Task: estimate the r2SCAN result for HfWN (P4/nmm).
Answer: formation energy -1.21 eV per atom

Task: estimate the r2SCAN+rVV10 result for ordered K0.5Li0.5NbO3 (R3, no. 146).
Answer: formation energy -2.77 eV per atom

Task: estimate the r2SCAN result for Ga8CoY2 (P4/mmm, no. 123).
Answer: formation energy -0.48 eV per atom

Task: estimate the r2SCAN result for Ba3Ge2C6H3 (R3m, no. 160).
Answer: formation energy -0.37 eV per atom

Q: What does r2SCAN give for yttrium oxysulfide (P6_3/mmc, no. 194)?
A: The formation energy is -3.51 eV per atom.

Q: What does r2SCAN+rVV10 give for IrI2Cl (P-1, no. 2)?
A: The formation energy is -0.38 eV per atom.

Task: estimate the r2SCAN result for ordered LaI0.5Cl0.5O3 (P2_1/c, no. 14).
Answer: formation energy -2.18 eV per atom

Task: estimate the vdW-DF-cx result for ScI2F (Immm, no. 71).
Answer: formation energy -2.17 eV per atom

Q: What does r2SCAN+U give for trirutile CrZnLiF6 (P4_2nm, no. 102)?
A: The formation energy is -2.96 eV per atom.

Q: What does r2SCAN give for Bi2LaO6 (P-31m, no. 162)?
A: The formation energy is -1.70 eV per atom.

Q: What does HSE06 give for PtLi2 (Fm-3m, no. 225)?
A: The formation energy is -0.24 eV per atom.

Q: What does r2SCAN give for Ti2Cr2CN3 (P4/mmm, no. 123)?
A: The formation energy is -1.16 eV per atom.